First-principles data

- Y2Ni2Ga [Immm], r2SCAN structure, axes a < b < c: LAK product ρλ of resistivity and mean free path (constant mean free path, along a) 10.5 ×10⁻¹⁶ Ω m², product ρλ of resistivity and mean free path (constant mean free path, along b) 29.3 ×10⁻¹⁶ Ω m², product ρλ of resistivity and mean free path (constant mean free path, along c) 13.8 ×10⁻¹⁶ Ω m², product ρλ of resistivity and mean free path (constant mean free path, from the conductivity's mean over directions) 14.8 ×10⁻¹⁶ Ω m²